With ωB97X-D3(BJ), we obtain for gaseous VO(NH2)2⁺ (singlet, cation of: diamidooxovanadium) a net Hirshfeld charge on the V atom of 0.90 e, a net Hirshfeld charge on the O atom of -0.18 e and a net Hirshfeld charge per NH₂ group of 0.14 e.
With ωB97X-D3(BJ), we obtain for gaseous VBr4⁺ (singlet, cation of: vanadium tetrabromide) a net Hirshfeld charge on the V atom of 0.30 e and a Hirshfeld (stockholder) charge of each Br atom of 0.17 e.